DFT results

rev-vdW-DF2 gives N₂H₄/Rh(111) with 1.9 EtCp nm⁻² preadsorbed (surface cell area 1.57 nm²) a shortest N–Rh bond length between adsorbate and surface of 2.11 Å, a longest N-H bond length in the adsorbate of 1.04 Å and a N-N bond length of the adsorbed species of 1.46 Å.